Calculated properties

compound & space group & system & method & remark & result \\
\hline
ordered Hf0.5Zr0.5O2 & Pc & C_O-C_O, atomically ordered alloy, global-minimum geometry for each charge state q & HSE06 hybrid DFT & not checked against measurements & formation energy change ΔE_form of the defect in charge state 0 for a -1.5% hydrostatic change in cell volume 150 meV; formation energy change ΔE_form of the defect in charge state 0 for a +1.5% hydrostatic change in cell volume -151 meV; ΔE_form (-2% biaxial strain, (001) plane, q = 0) 700 meV; ΔE_form (+2% biaxial strain, (001) plane, q = 0) -706 meV; ΔE^f (q = 0, σ ∥ [100], ε = -1%) 129 meV; ΔE^f (q = 0, σ ∥ [100], ε = +1%) -134 meV \\
reaction Ru(EtCp)(dmpd)* → Ru(dmpd)* + (EtCp)* on Ru(10-15) precovered with 1.2 dmpd per nm² & - & 1.69 nm² cell, dmpd: 2,4-dimethylpentadienyl & rev-vdW-DF2 & the barrier may be far too high, as the path may not begin at the reactant's lowest pose & dTS(Ru-C), breaking bond 2.74 Å; absolute value of the transition-state imaginary frequency, frozen slab 121 cm^-1; net Bader charge of the adsorbate at the transition state -0.79 e; ZPE correction to the forward barrier -0.03 eV \\
α-cristobalite SiO2(101) with 4.9 single silanols per nm² & - & reaction Zn-O-H* + SiCl4 → Zn-O-SiCl3* + HCl (next cycle's ligand exchange; following O-H* + ZnMe2 → O-ZnMe* + CH4 and then O-ZnMe* + H2O → O-Zn(OH)* + CH4; the grafted Zn is bonded to one O and one OH of the surface), 1.63 nm² cell & HSE06-D3(BJ)//r2SCAN+rVV10 & not checked against measurements; other bonds change too & reaction energy from separated reactants to separated products -0.70 eV; reaction energy ΔEr before product desorption, referenced to the separated reactants -0.87 eV; energy required to desorb the gaseous product 0.17 eV \\
reaction H2* → 2 H* on Si-terminated Mo3Si(110) precovered with 17.7 H per nm² & - & 1.35 nm² surface supercell & rev-vdW-DF2 & not checked against measurements; an adsorbed state may be short-lived; the layer rearranges into a higher form than its reference, and a lower one may exist; the search may have missed a lower arrangement of the layer & reaction energy with each species adsorbed separately 0.20 eV \\